Calculated properties

Formula & Symmetry & Theory & Result \\
\hline
Mg₆Mn₂Al₅ & C2/m, monoclinic & a learned potential, on a structure that the potential relaxed and DFT didn't & volume after relaxation with a machine-learning interatomic potential instead of DFT 17.97 Å³ per atom; MLIP formation energy (MLIP-relaxed structure, no DFT relaxation) -0.078 eV per atom; ΔE_MLIP vs. competing phases (MLIP-relaxed, not DFT-relaxed) 53 meV per atom \\
Ni3RuSb3 & P21 & PBEsol & crystal density 9.47 g/cc; total density of states (TDOS) at E_F 0.54 per eV per atom \\